Simulation summary

At the PET-OMat-S (machine-learned potential) level, Ti2PtNiGe2 [P-4m2] (remark: without LO-TO splitting) shows a highest Γ-point phonon frequency of 284 1/cm. At the rVV10 level, ScSb3Se4Te2 [Pm] (remark: without LO-TO splitting) shows a highest Γ-point phonon frequency of 220 1/cm. At the r2SCAN meta-GGA level, rhombohedral BiAlO3 [R3c] (remark: without LO-TO splitting) shows a highest Γ-point phonon frequency of 743 1/cm. According to r2SCAN meta-GGA, chalcopyrite magnesium germanium phosphide (sheared by +0.75% between the [100] and [001] axes) (remark: without LO-TO splitting) has a highest Γ-point phonon frequency of 389 1/cm. According to r2SCAN+D3(BJ), Y2O2BrI [P4mm] (+4.5% shear strain between [110] and [001]) (remark: without LO-TO splitting) has a highest Γ-point phonon frequency of 531 1/cm. According to r2SCAN meta-GGA, Fr6H2BrCl3 [Cm] (remark: without LO-TO splitting) has a highest Γ-point phonon frequency of 546 1/cm. According to HSE06 hybrid DFT, In2BNP2 [Cm] (-2.25% strain applied along the [001] axis) (remark: without LO-TO splitting) has a highest Γ-point phonon frequency of 952 1/cm. According to PET-MAD-S 1.6 (machine-learned potential), Ti2Ru3IrAl2 [I-4m2] (remark: without LO-TO splitting) has a highest Γ-point phonon frequency of 383 1/cm.